First-principles data

WVNb₂ (110) in Fm3̄m, no. 225, 6.7 Å film by HSE12s+SOC => density of states within about 0.2 eV of the Fermi level 0.882 states/eV per atom
GaIn₃Se₂S₂ in Cm, no. 8 by r²SCAN+D3(BJ) (remark: doubtful) => lattice constant c 9.573 Å